DFT results

Calculations on YbMgTl2 [Fm-3m, No. 225] with r²SCAN yield a reflectance at 450 nm of 53 %, a reflectance at 550 nm of 77 %, a reflectance at 633 nm of 82 % and a reflectance at 650 nm of 82 %.
Calculations on MgPtAuIn [P4mm] with r²SCAN yield a reflectance at 450 nm of 62 %, a reflectance at 550 nm of 73 %, a reflectance at 633 nm of 70 % and a reflectance at 650 nm of 70 %.
Calculations on rock-salt tin selenide with r²SCAN+rVV10 yield a reflectance at 450 nm of 68 %, a reflectance at 550 nm of 64 %, a reflectance at 633 nm of 61 % and a reflectance at 650 nm of 61 %.
With r²SCAN, we obtain for Mg3Rh2Zn [Cmmm, No. 65] a reflectance at 450 nm of 51 %, a reflectance at 550 nm of 58 %, a reflectance at 633 nm of 65 % and a reflectance at 650 nm of 66 %.
With r²SCAN, we obtain for Cu11Zn [P2/m, No. 10] a reflectance at 450 nm of 57 %, a reflectance at 550 nm of 68 %, a reflectance at 633 nm of 76 % and a reflectance at 650 nm of 79 %.
With r²SCAN, we obtain for BaAuIn [P-62m, No. 189] a reflectance at 450 nm of 40 %, a reflectance at 550 nm of 52 %, a reflectance at 633 nm of 60 % and a reflectance at 650 nm of 60 %.
Calculations on CaAg9Bi2 [R-3m] with r²SCAN yield a reflectance at 450 nm of 52 %, a reflectance at 550 nm of 69 %, a reflectance at 633 nm of 74 % and a reflectance at 650 nm of 75 %.
With r²SCAN, we obtain for HfTiCu3 [P4/nmm, No. 129] a reflectance at 450 nm of 49 %, a reflectance at 550 nm of 53 %, a reflectance at 633 nm of 57 % and a reflectance at 650 nm of 57 %.
Calculations on RhPt2Cu [P4/mmm] with r²SCAN yield a reflectance at 450 nm of 70 %, a reflectance at 550 nm of 73 %, a reflectance at 633 nm of 74 % and a reflectance at 650 nm of 75 %.
Calculations on Th2CoNiSi4 [Amm2] with r²SCAN yield a reflectance at 450 nm of 48 %, a reflectance at 550 nm of 51 %, a reflectance at 633 nm of 52 % and a reflectance at 650 nm of 52 %.
Calculations on La2Ru2Zn15 [R-3m, No. 166] with r²SCAN yield a reflectance at 450 nm of 57 %, a reflectance at 550 nm of 64 %, a reflectance at 633 nm of 67 % and a reflectance at 650 nm of 67 %.
With r²SCAN, we obtain for ZrTi3Au4 [P4mm, No. 99] a reflectance at 450 nm of 50 %, a reflectance at 550 nm of 57 %, a reflectance at 633 nm of 57 % and a reflectance at 650 nm of 57 %.
With r²SCAN, we obtain for YSc3C2Se2 [P3m1] a reflectance at 450 nm of 35 %, a reflectance at 550 nm of 41 %, a reflectance at 633 nm of 40 % and a reflectance at 650 nm of 40 %.
Calculations on LiPd5Tl2 [I4/mmm, No. 139] with r²SCAN yield a reflectance at 450 nm of 58 %, a reflectance at 550 nm of 61 %, a reflectance at 633 nm of 66 % and a reflectance at 650 nm of 68 %.
Calculations on La5ZnTe4 [I4/m, No. 87] with r²SCAN+rVV10 yield a reflectance at 450 nm of 21 %, a reflectance at 550 nm of 21 %, a reflectance at 633 nm of 35 % and a reflectance at 650 nm of 37 %.
With r²SCAN+rVV10, we obtain for Y6P2Te3S [C2/m, No. 12] a reflectance at 450 nm of 25 %, a reflectance at 550 nm of 27 %, a reflectance at 633 nm of 33 % and a reflectance at 650 nm of 33 %.